First-principles data

HSE06+D3(BJ)//r2SCAN+rVV10 run on Bi4/4H-SiC(0001):H (one H on each top-layer Si), unreacted on the surface (remark: the same calculation in r2SCAN+rVV10 missed its lab check) finished: energy of the heaped or upright form less the flat-lying form = -1.55 eV